First-principles data

According to DFT-r2SCAN, SnSi$_7$C$_3$Ge$_5$ (R3m, no. 160) has a V/N of 18 Å3/atom.

According to PET-OMat-S (machine-learned potential), LiIrSn2 (Cmcm) (remark: doubtful: it relaxed to a cell whose proportions differ from the given one's by over 8%) has a V/N of 20 Å3/atom.